DFT results

[PBEsol (partly with r2SCAN force constants) + T-matrix] 3C-SiC, point defect In_Si, charge state -1 (remark: not checked against measurements; the defect's scattering is probably a little low; a charged defect's resonance can depend on the cell's size; from a small supercell, whose images affect the defect strongly): lowest resonant phonon-scattering frequency, sharp or broad, from the scattering phase shifts = 4.3 THz